r2SCAN+rVV10 predicts that α-SnTe (remark: without LO-TO splitting) has a highest Γ-point phonon frequency of 70 1/cm. When SnTe (rock salt, Fm-3m) is measured, the zone-centre TO phonon is 3.2 meV (4 K).

RPBE gives trigonal ordered InSb0.5As0.5 (space group P3m1, #156) a lowest q = 0 optical phonon frequency ν_opt (minus sign if imaginary) of 29.62 1/cm.